DFT (r2SCAN) gives Pt2RuTa3 in Pmma a permittivity at 633 nm (ε1) of -3.1 and a permittivity at 633 nm (ε2) of 28. DFT (r2SCAN) gives La5Ca in P4/mmm a log moment slope with log volume of 1.81 and a hydrostatic bulk modulus of 21.1 GPa. r2SCAN+rVV10 gives BeGdCsS3 in Cmcm a mean spins with what they induce (Gd) of 7 μB. DFT (r2SCAN) predicts that SrNa3B5O10 in P-1 has a mean Bader charge (Na) of 0.89 e, a mean Bader charge (Sr) of 1.67 e, a mean Bader charge (B) of 2.41 e and a mean Bader charge (O) of -1.64 e. DFT (r2SCAN) gives ScMg4Ag5 in P4/mmm a volume of 18.4 Å³/atom. DFT (r2SCAN) predicts that AgPdZr in P63/mmc has an electrons per atom (filled shells, Zr 4d) of 3.0, a band centre from the Fermi level (filled shells, Zr 4d) of -2.44 eV, an electrons per atom (filled shells, Pd 4d) of 9.2, a band centre from the Fermi level (filled shells, Pd 4d) of -3.76 eV, an electrons per atom (filled shells, Ag 4d) of 9.8 and a band centre from the Fermi level (filled shells, Ag 4d) of -5.12 eV. r2SCAN+rVV10 gives C15H12N4 in P-1 a mean electron mass of 4.20 m_e. DFT (r2SCAN) predicts that MnInAlS4 in I-4 has a mean Bader basin volume (Mn) of 14.2 Å³, a mean Bader basin volume (In) of 18.6 Å³, a mean Bader basin volume (Al) of 5.3 Å³ and a mean Bader basin volume (S) of 31.1 Å³.